DFT results

crystal; symmetry; theory; result
Co3AlSi5; C2/c; r²SCAN; "permittivity at 633 nm (ε1) -3.1; permittivity at 633 nm (ε2) 6.6"
U₂AcK₃O₉; P3̄m1, trigonal; r²SCAN; "nearest neighbours (U–O) 2.02 Å; nearest neighbours (Ac–O) 2.45 Å; nearest neighbours (K–O) 3.07 Å"
Ag8TeBr6; R-3; r²SCAN+rVV10; "field gradient Vzz (Te) 22.1 ×10²¹ V/m²; field gradient's asymmetry (Te) 0.00; field gradient Vzz (Br) 13.5 ×10²¹ V/m²; field gradient's asymmetry (Br) 0.50; quadrupole coupling size (Br) 101 MHz; highest NQR line (Br) 52.6 MHz"
AgNa₃Cl₄; I4/mmm, tetragonal; r²SCAN; "shear modulus 15.3 GPa; Young's modulus 39.5 GPa; Poisson ratio 0.29; density 3.03 g/cm³; hydrostatic bulk modulus 32.0 GPa; universal anisotropy index 0.41"
LaMgAuGa; F-43m; r²SCAN; "states at the Fermi level per eV per atom of its element (La 5d) 0.47; states at the Fermi level per eV per atom of its element (La 4f) 0.10; states at the Fermi level per eV per atom of its element (Au 5d) 0.077; states at the Fermi level per eV per atom of its element (Ga 4s) 0.035; states at the Fermi level per eV per atom of its element (Ga 4p) 0.55"
C2H6NO4RbS2; P21/c; r²SCAN+rVV10 shifted to the HSE06 gap; "onset of direct absorption at 1 per μm 7.78 eV; calculated onset above band gap 0.67 eV; onset of direct absorption at 10 per μm 8.43 eV; direct absorption at 589 nm 0.00 per μm; efficiency of an ideal solar cell 0.5 μm thick by direct absorption 0.0 %"
HfTa2Mo; P4/mmm; r²SCAN; volume 18.4 Å³/atom
tetradymite-type Sb₂Te₂Se; -; r²SCAN+rVV10 shifted to the HSE06 gap; "refractive index at long wavelengths 5.40; electronic permittivity 29.2; refractive index at 589 nm 5.85; birefringence at long wavelengths 0.554; birefringence at 589 nm 1.667; onset of direct absorption at 1 per μm 0.72 eV"
Sn₃AgY₂; Fmmm, orthorhombic; r²SCAN; "interband ε2 (3 eV) 15; interband ε2 (5 eV) 6.9"
In₂Ti₄C; I4₁/amd, tetragonal; r²SCAN; "elastic constant (C11) 259 GPa; elastic constant (C12) 76.8 GPa; elastic constant (C13) 84.1 GPa; elastic constant (C33) 173 GPa; elastic constant (C44) 67.9 GPa; elastic constant (C66) 97.8 GPa"
BiCu₂O₆As; Pnma, orthorhombic; r²SCAN; volume 12.4 Å³/atom
Y₃CaS₄; Pmmm, orthorhombic; r²SCAN; "electrons per atom (filled shells, Y 4d) 2.2; electrons per atom (filled shells, S 3p) 4.8; band centre from the Fermi level (filled shells, S 3p) -5.37 eV"
Al₃Ga₇Ag; P3m1, trigonal; r²SCAN; "states at the Fermi level per eV per atom of its element (Ag 4d) 0.060; states at the Fermi level per eV per atom of its element (Ga 4s) 0.096; states at the Fermi level per eV per atom of its element (Ga 4p) 0.25; states at the Fermi level per eV per atom of its element (Al 3p) 0.23"
CaSn3Te4; I4/mmm; r²SCAN+rVV10; volume 32.0 Å³/atom
Pt₂PaCsSb₂; P3̄m1, trigonal; r²SCAN+rVV10; "plasma frequency 1.24 eV; rms Fermi velocity 1.65 ×10⁵ m/s; resistivity times mean free path 59.7 ×10⁻¹⁶ Ω m²; lowest plasma frequency 0.75 eV; highest plasma frequency 1.43 eV; resistivity times mean free path along best axis 47.8 ×10⁻¹⁶ Ω m²"
SnRh₅B₂; Immm, orthorhombic; r²SCAN; "absorption of a small sphere in water (400 to 700 nm) 15 μm²/μm³; absorption of a small sphere in water (700 to 1350 nm) 4.3 μm²/μm³"
LiNiPtO4; Imma; r²SCAN+U shifted to the HSE06 gap; "refractive index at long wavelengths 2.50; electronic permittivity 6.27; refractive index at 589 nm 3.34; birefringence at long wavelengths 0.236; birefringence at 589 nm 0.837; onset of direct absorption at 1 per μm 2.06 eV"
Y₈As₃Se₅; R3̄m, rhombohedral; r²SCAN; formation energy -2.00 eV/atom
NiMgAg₂F₆; Fm3̄m, cubic; r²SCAN+U; "field gradient Vzz (Ag) 0.00 ×10²¹ V/m²; field gradient Vzz (Mg) 0.00 ×10²¹ V/m²; field gradient Vzz (Ni) 0.00 ×10²¹ V/m²; field gradient Vzz (F) 5.25 ×10²¹ V/m²; field gradient's asymmetry (F) 0.00"
CaCu5-type Co₅La; -; r²SCAN + SOC; "orbital moments (spins along c, La) -0.022 μB; orbital moments (spins along a, La) -0.012 μB"
AuFrS; Cmcm, orthorhombic; r²SCAN+rVV10; volume 34.0 Å³/atom
Rh₃GdB₂; P6/mmm, hexagonal; r²SCAN; "unscreened plasma energy of free electrons 4.80 eV; least unscreened plasma energy over polarisations 3.06 eV; lowest plasmon 13.01 eV; plasmonic quality −ε1/ε2 at 633 nm 0.15; sunlight absorbed by an opaque piece 43 %; daylight through a 10 nm film 31 %"
Mg(CH₂N₅)₂·4H₂O; P1̄, triclinic; r²SCAN+rVV10; "field gradient Vzz (Mg) 0.42 ×10²¹ V/m²; field gradient's asymmetry (Mg) 0.53; quadrupole coupling size (Mg) 2.03 MHz; highest NQR line (Mg) 0.579 MHz; field gradient Vzz (C) 1.44 ×10²¹ V/m²; field gradient's asymmetry (C) 0.20"
FeGdBa₂O₆; Fm3̄m, cubic; r²SCAN+U shifted to the HSE06 gap; "direct absorption at 589 nm 11 per μm; efficiency of an ideal solar cell 0.5 μm thick by direct absorption 22.0 %"
BaCuZn; C2/m; r²SCAN; "interband ε2 (3 eV) 8.8; interband ε2 (5 eV) 3.6"
TiBaGe₃O₉; P6̄c2, hexagonal; r²SCAN; "elastic constant (C11) 159 GPa; elastic constant (C12) 60.3 GPa; elastic constant (C13) 79.6 GPa; elastic constant (C33) 203 GPa; elastic constant (C44) 43.9 GPa"
Ti5Nb5As6; Amm2; r²SCAN; formation energy -0.79 eV/atom
ZrYP₂; P4/mmm, tetragonal; r²SCAN; "states at the Fermi level per eV per atom of its element (Y 4d) 0.29; states at the Fermi level per eV per atom of its element (Zr 4d) 0.71; states at the Fermi level per eV per atom of its element (P 3p) 0.11"
HgNp2I6; P-31m; r²SCAN+rVV10; volume 47.4 Å³/atom
C₆H₂KN₃O₇; P2₁/m, monoclinic; r²SCAN+rVV10; calculated least direct gap 1.96 eV
InPtPdLa; R3m, rhombohedral; r²SCAN; "nearest neighbours (Pt–In) 2.75 Å; nearest neighbours (Pd–In) 2.77 Å; nearest neighbours (La–Pd) 3.04 Å"
Zn₄PdHf₅; P4/mmm, tetragonal; r²SCAN; "nearest neighbours (Hf–Zn) 2.84 Å; nearest neighbours (Hf–Pd) 2.86 Å"